First-principles data

* InMe3 adsorbed on Si(111), with one OH on each top Si atom, coverage 0.87 per nm², intact: HSE06-D3//r2SCAN+rVV10 (remark: not checked against measurements; an idealized termination; at best metastable, as a reacted form is lower in r2SCAN+rVV10) adsorption energy E_ads (negative = exothermic) -0.85 eV
* the reactant complex of the gas-phase insertion Pt(MeCp)(CH3)3 + SiHCl → Pt(SiHClCH3)(MeCp)(CH3)2, singlet: PW6B95-D3(BJ)//ωB97X-D3(BJ) (remark: not checked against measurements) ΔH(298 K) relative to separated reactants -37.3 kJ mol⁻¹
* gaseous Ni(C11H17O2)2 (C11H17O2 has SMILES C=CCCCCC(C(C)=O)=C(C)[O-]), from the crystal with space group P2/c, 2 formula units per primitive cell: rev-vdW-DF2 μ 0.18 D, average Ni–O bond length 1.830 Å
* reaction CH3CH(CH3)CH3* → CH3CH(CH2)CH3* + H* on Al-terminated γ-TiAl(110) precovered with 4.4 Al(CH3) per nm², 1.37 nm² cell: r2SCAN+rVV10//rev-vdW-DF2 (remark: the same calculation in rev-vdW-DF2 missed its lab check on clean surfaces' barriers; the slab's lower magnetic state isn't used) activation energy (E_a) relative to the adsorbed reactant state 1.85 eV, reverse reaction barrier with respect to separately adsorbed products 0.90 eV, transition-state energy referenced to the vapour-phase reactant 1.54 eV, ΔE_a,app (covered − clean), with gas-phase reference states 0.27 eV
* O/Mo(110) (2×1), θ = 0.5 ML, threefold-hollow adsorption, one impact of a neutral 35 eV Ar atom, incident along the normal, on a line that passes 0.97 Å from Mo 0.1 Å below the top and 1.70 Å from Mo at the top, slab at 0 K, depths below the host's highest atom, negative above it: r2SCAN molecular dynamics (remark: one trajectory, not a mean) PE gain (t = 29.4 fs) 18.14 eV, PE gain (t = 41.7 fs) 10.61 eV, PE gain (t = 53.3 fs) 13.98 eV, PE gain (t = 64.6 fs) 15.61 eV, PE gain (t = 85.3 fs) 15.69 eV, PE gain (t = 95.6 fs) 17.93 eV
* β-Si3N4, Ir_i, charge 0, spin 1/2, about C1 symmetry, nucleus: Si with 4 N at 1.72 to 1.77 Å, 2.69 Å from the atom with the most spin: r2SCAN on HSE06 geometries net spin within the atom's Voronoi cell -0.004 electrons
* CH4 on fluorinated α-Al2O3(1-102) with a terminal F coverage of 8.2 nm⁻² and a bridging F coverage of 8.2 nm⁻², coverage 0.82 per nm², intact: r2SCAN+rVV10 (remark: the surface is metastable, as it has a lower form) E_def(surface) 0.00 eV, adsorbate strain energy (distortion/interaction analysis) 0.00 eV, interaction energy between the distorted adsorbate and distorted surface -0.13 eV, E_c^nl contribution to E_ads -0.09 eV, ΔZPE of adsorption 0.02 eV, highest normal-mode wavenumber of the adsorbate in the harmonic approximation 3156 cm^-1
* clean rutile SnO2 (110) surface, ordered monolayer of the carboxylic acid C5H10O2 (R-COOH → RCOO* + H*, R = butyl, H* on a surface anion), 4.66 molecules per nm², 2 per cell: rev-vdW-DF2 (remark: this kind of calculation missed its lab check; sensitive to the slab's thickness; not every molecule is bonded to the surface; protons moved, so the layer isn't quite the equation's product) monolayer thickness (top atom of the uncoated surface to top atom of the molecules, excluding H) 6.0 Å
* parallel bilayer of boron phosphide in Ab Ab stacking, sites lettered from the bottom, anions in capitals: r2SCAN+rVV10 (remark: not checked against measurements) energy relative to Ab Bc stacking 45.16 meV per unit cell, spacing of the atomic planes bounding the van der Waals gap 4.164 Å
* polar orthorhombic (Pca21) HfO2 with La on 12.5% of the cation sites, Si on 6.25% of the cation sites and compensating vacancies on 3.12% of the O sites, stress-free, one quasi-random Hf26La4Si2O62 cell, single domain, axis 1 the long one and 3 along the polarization as counted from fluorite: r2SCAN+rVV10 (remark: not checked against measurements) piezoelectric charge coefficient (d33) -2.2 pm/V, piezoelectric charge coefficient (d31) -0.3 pm/V, piezoelectric charge coefficient (d32) 0.0 pm/V, piezoelectric charge coefficient (d15) 15.1 pm/V, piezoelectric charge coefficient (d24) 41.0 pm/V, effective piezoelectric coefficient d33,f of a clamped film along c -2.28 pm/V
* RhSi (Pnma), Ta migration by the interstitial mechanism, axes b < a < c: optB86b-vdW on r2SCAN geometries (remark: not checked against measurements) migration barrier E_m (∥ [010]) 1.15 eV, migration barrier in all three dimensions 1.59 eV, dissolution energy of Ta at the rate-limiting saddle point (reference: bulk tantalum) 4.76 eV, ΔE (true interstitial − most stable form, on a host atom's site) 0.61 eV, migration barrier for purely interstitial diffusion, without occupying a host lattice site 0.57 eV
* chlorinated rutile TiO2(110), with 2.6 terminal Cl and 2.6 bridging Cl per nm², etch step *TiCl2 + *O + HF(g) + H2O(g) → *TiCl2-F + *O-H + H2O(g), where F is shared with Ti (HF splitting its H-F bond over TiCl2 and O, with H2O as the proton's relay), at a site where one Ti atom starts bonded to O at 1.83, O at 1.84, O at 1.96, O at 2.01, Cl at 2.47, Cl at 2.50 Å, 1.15 nm² cell: rev-vdW-DF2//r2SCAN+rVV10 (remark: not checked against measurements; a barrierless path may exist; a higher saddle may lie on the way; includes the strain of a crowded layer; sensitive to the slab's thickness; the barrier may be largely the molecule's release from another site; the saddle covers only a later part of the step) forward activation barrier starting from the adsorbed reactant 0.89 eV, energy of the transition state relative to the isolated reactants -1.04 eV
* aminated monoclinic HfO2(001), with 3.8 bridging NH2 and 3.8 bridging OH per nm², band of the antisymmetric deformation of CH3 bonded to Si (6 modes per cell) at the reacting site after the step N-H* + SiMe3(NMe2) → N-SiMe3* + HNMe2, 1.1 nm² cell: r2SCAN+rVV10 (remark: such values missed their lab check in r2SCAN+rVV10; the product may have lower forms) harmonic frequency ω of the band's lowest-frequency mode 1431 cm^-1, position of the band's highest-lying mode in the harmonic approximation 1462 cm^-1
* In-for-Ti substitution at one site 4.2 Å below the TiN(100) surface: RPBE on rescaled rev-vdW-DF2 geometries (remark: the same calculation in rev-vdW-DF2 missed its lab check on pure metals) reaction energy of In-for-Ti substitution by InH3 gas, with 3/2 H2(g) and solid Ti as by-products 4.28 eV
* amorphous In-Ga-Zn oxide (In:Ga:Zn = 2:3:1), H atom (of a hydroxyl; nearest O at 0.981 and 1.83 Å; its O has Ga at 1.94 Å (which has 5 O), Zn at 2.04 Å (6 O)) at interstitial H (charge -1; as a hydroxyl; nearest metals Ga at 2.4 Å, Zn at 2.6 Å, In at 2.8 Å, Ga at 3.0 Å and Ga at 3.1 Å): DFT-r2SCAN (remark: such values missed their lab check, which had only other elements; a learned potential made the glass; metals trap two of the electrons, and in HSE06 such forms are almost never as stable as charge +1; includes a lasting rearrangement of the glass) ²H QCC (C_Q) 0.240 MHz, η_Q 0.06
* a Ge vacancy near the interface of SiO2 on Si0.5Ge0.5(001) strained to Si, 6.4 Å into the Si0.5Ge0.5 from interface 1, at a site bonded to 2 Ge + 2 Si: DFT-HSE06 (remark: one site in one model) total spin magnetic moment (q = -2) 0.00 μ_B, shortest interatomic distance across the vacant site, Si-Ge, for charge state q = -2 2.93 Å
* C1 Ti1 (Fm-3m, cubic), V solute, rich limits set by the pure elements or spontaneous vacancies, ignoring other compounds: optB86b-vdW on r2SCAN geometries (remark: not checked against measurements) activation energy for interstitial diffusion at equilibrium under Ti-rich conditions, referenced to the most stable site 7.96 eV, activation energy for interstitial diffusion at equilibrium under C-rich conditions, referenced to the most stable site 8.82 eV
* Si3Ge (P-4m2) with Te on 1.04% of the Si sites (3.8×10²⁰ cm⁻³), ordered alloy, periodic array of neutral dopants, site beside 2 Si and 2 Ge, at the undoped r2SCAN lattice, site symmetry mm2, no spin-orbit coupling: DFT-r2SCAN (remark: not checked against measurements; another form is close in energy, and other methods may prefer it; one dopant per cell can't show mixed charge states) no. of mobile electrons per dopant atom 2
* 4H-SiC, V_Si–P_Si complex, on the hexagonal site of Si and the quasi-cubic site of Si, net spin 3 μB at charge 0 and 2 μB at charge -1, in a metastable form at charge 0: HISS (remark: such barriers missed their lab check, and real ones can be far lower) hole capture barrier from Marcus theory (initial charge state -1) 1.93 eV
* Mo3 Si1 (Pm-3n, cubic), Cr solute, rich limits set by the pure elements or spontaneous vacancies, ignoring other compounds: DFT-r2SCAN (remark: not checked against measurements) activation energy for interstitial diffusion at equilibrium under Mo-rich conditions, referenced to the most stable site 6.50 eV, activation energy for interstitial diffusion at equilibrium under Si-rich conditions, referenced to the most stable site 6.94 eV
* H-passivated Ge(100)-(2×1), one H per dimer atom, with 12.5 O per nm² adsorbed, reaction 1/2 O2(g) → O(surface), 1.28 nm² cell: RPBE//r2SCAN+rVV10 (remark: r2SCAN+rVV10 missed its lab check on metals; a rebuilt layer, which a real surface needn't reach) coverage-averaged reaction energy, 0 → this coverage -2.35 eV, mean energy change of the reaction on going from 6.2 nm⁻² to this coverage -2.37 eV
* wurtzite AlN, Sc_Al–Hf_Al complex, charge -1, spin 1, about Cs symmetry, nucleus: Al with 4 N at 1.88 to 1.90 Å, 5.39 Å from the atom with the most spin, mean of 2 alike: r2SCAN on HSE06 geometries ²⁷Al C_Q 1.88 MHz, net spin within the atom's Voronoi cell 0.003 electrons
* gas-phase reaction IrClF5 + HCl → IrCl2F4 + HF: ωB97M-V//ωB97X-D3(BJ) quantum tunnelling correction factor at 100 °C from the Eckart model for the highest transition state 1, quantum tunnelling correction factor at 200 °C from the Eckart model for the highest transition state 1, quantum tunnelling correction factor at 300 °C from the Eckart model for the highest transition state 1, quantum tunnelling correction factor at 400 °C from the Eckart model for the highest transition state 1
* clean In0.5Ga0.5As(110) surface, etch step *AsH + HCl(g) → Cl (on 1 In) + *AsH-H (HCl splitting its H-Cl bond; once the site has reacted with 1 HCl), 1.46 nm² cell: r2SCAN+rVV10 (remark: the alloy is an ordered stand-in; charges from the smooth valence density) combined Bader charge at the saddle point of the atoms originally in the gas phase -0.33 e, sum of the Bader charges of the atoms from the gas phase (products adsorbed) -0.85 e
* In-Ga-O in the amorphous phase (In:Ga at. ratio 1:1), O atom (bonded to 2 In and 1 Ga; 3.08 Å from the defect) at an O vacancy (charge +2; the missing O was bonded to 3 In and 1 Ga; nearest metals In at 2.4 Å, In at 2.4 Å, Ga at 2.5 Å, In at 2.6 Å and Ga at 3.1 Å): LAK on r2SCAN geometries (remark: such values missed their lab check; a learned potential made the glass; includes a lasting rearrangement of the glass) nuclear quadrupole coupling constant C_Q of ¹⁷O 4.67 MHz
* baddeleyite (ZrO2), Y_Zr–N_O complex, in its lowest form at each charge: DFT-HSE06 (remark: its two charges lie on unlike sites or axes; not checked against measurements) charge-state transition level (+3/+1) referenced to the VBM 1.72 eV, rate of change with pressure of E_T − E_V for the (+3/+1) level -10 meV/GPa, d(E_C − E_T)/dp, +3/+1 level 7 meV/GPa
* ruthenium on Sc sites in the Al3Sc(111) / N-terminated WC-type TaN(0001) coincidence interface, one solute atom per 0.87 nm², matched at 1:4 surface cells, rotated by 0°, TaN strained by -1.6% and -1.6%: DFT-r2SCAN (remark: not checked against measurements; an idealized interface, with no sites tried inside the TaN) E_seg,min (from a substitutional site in bulk Al3Sc, negative if bound) -0.46 eV
* Ni2 Si1 (Pnma, orthorhombic), Ru_Si: PBEsol on r2SCAN geometries local magnetic moment on Ru 0 μ_B
* gaseous GeF(hmds)⁻, doublet, anion of: (bis(trimethylsilyl)amido)fluorogermanium: ωB97X-D3(BJ) Ge partial atomic charge (Hirshfeld) -0.07 e, F partial atomic charge (Hirshfeld) -0.33 e, q_Hirsh(N(SiMe₃)₂) -0.60 e, Hirshfeld spin on Ge 0.75, Hirshfeld spin on F 0.05, Hirshfeld spin population on the bis(trimethylsilyl)amido ligand 0.20
* heavily doped AlAs (F-43m) with 3.12% substitution of As by Ge ([Ge] = 6.8×10²⁰ cm⁻³), periodic array of neutral dopants, at the undoped r2SCAN lattice, no spin-orbit coupling: DFT-r2SCAN (remark: the same calculation in HSE06 missed its lab check; the mass is rough, as the band is strongly mixed) hole Drude effective mass 0.550 m0, unscreened Drude plasma energy 1.31 eV
* oxygen-doped P6₃mc AlN with 1.39% substitution on the nitrogen sublattice (6.7×10²⁰ dopant atoms/cm³), periodic array of neutral dopants, at the undoped r2SCAN lattice, no spin-orbit coupling: LAK on r2SCAN geometries (remark: the same calculation in HSE06 missed its lab check; the sampled k-points may miss some valleys) increase in the optical gap ΔE_g,opt (undoped host, equal electron density in jellium) 0.779 eV, m*_e,opt of the undoped host at matched carrier density with jellium compensation 0.455 m0, unscreened plasma energy E_p of the undoped host with an equal conduction-electron density on a uniform positive background 1.42 eV
* the reaction CH3CH* → CH3* + CH* on Co/Si-terminated CoSi2(110): harmonic transition-state theory on r2SCAN+rVV10//rev-vdW-DF2 (remark: the same calculation in rev-vdW-DF2 missed its lab check on barriers) log10 k_f(200 °C) in s⁻¹ -9.7, log10 k_f(300 °C) in s⁻¹ -5.7, log10 k_f(400 °C) in s⁻¹ -2.9, log10 of the reverse rate constant in s⁻¹ at 300 °C, per site at unit coverages -5.8